At the r²SCAN+rVV10 level, Mg$_{6}$HgO$_{7}$ (I4/mmm) shows a density of states N(E) averaged over approximately E$_{F}$ ± 0.4 eV of 0.026 states/eV per atom.
According to HSE06@PBE, GaAl$_{2}$PAs$_{2}$ (I$\bar{4}$m2) has a computed minimum direct band gap of 2.156 eV.
At the HSE06 level, Y$_{3}$NbRu$_{4}$ (P4/mmm) (remark: without LO-TO splitting) shows a highest phonon wavenumber at q = 0 (without LO–TO splitting) of 271 cm-1.
At the rev-vdW-DF2 level, InAu$_{2}$Sb (Pm) shows a density of states N(E) averaged over approximately E$_{F}$ ± 0.2 eV of 0.409 states/eV per atom and a Fermi-surface average of v$_{F}$ of 8.716 10⁵ m/s.
At the PET-OMAD-S (machine-learned potential) level, SnZrI4Cl2 (P-1) shows an enthalpy of formation of -1.09 eV/atom.
At the PBEsol level, Ca$_{3}$Ag$_{2}$Ge (P4/mmm) shows a resistivity ρ at 300 K of 18.6 μΩ-cm.
At the r2SCAN level, Au$_{2}$Cu$_{2}$SnSb (I4mm) ((001)-plane biaxial strain: +2%) shows a wavenumber of the lowest-lying optical phonon at the Brillouin zone centre (negative if imaginary) of -33.09 cm-1.
At the r²SCAN+SOC level, Sr$_{2}$Zn$_{4}$GaSnGe$_{2}$ (Amm2) shows an enthalpy of formation of -0.42 eV/atom.
At the HSEsol level, CdSnS2 (C2/m) (on the lattice of PbSnS2) shows a computed electronic band gap of 0.59 eV.
According to r2SCAN, CsKBrI (R3m) (+2% uniaxial strain along [0001]) (remark: without LO-TO splitting) has a highest phonon wavenumber at q = 0 (without LO–TO splitting) of 113 cm-1.
At the HSE06 level, BaRh$_{2}$Zn (R$\bar{3}$m) shows an average volume per atom of 23.5 Å^3/atom.
At the r2SCAN level, TiIn (P4/mmm) shows a density of states N(E) averaged over approximately E$_{F}$ ± 0.2 eV of 0.699 states/eV per atom, a Fermi-surface average of v$_{F}$ of 4.125 10⁵ m/s, a ħω_p (directional average) of 4.272 eV, an unscreened plasma energy in the basal plane of 4.604 eV, a bare c-axis plasma frequency ω$_{p}$,c of 3.513 eV and a direction-averaged resistivity scaling figure of merit (ρ$_{0λ}$) of 12.20 10⁻¹⁶ Ω m².
At the r²SCAN+rVV10 level, ZrRuFeGe (F$\bar{4}$3m) shows an average volume per atom of 14.2 Å^3/atom.
According to PBEsol, Be$_{4}$Zn$_{4}$S$_{5}$Se$_{3}$ (P3m1) has an electron effective mass of 0.26 m₀.
According to MACE-MPA-0+D3(BJ) (machine-learned potential), ZnScGaSeS2Te (P1) has a K$_{0}$ of 36 GPa.
At the rVV10 level, TiSnS$_{3}$Se (Pm) (remark: without LO-TO splitting) shows a highest phonon wavenumber at q = 0 (without LO–TO splitting) of 315 cm-1.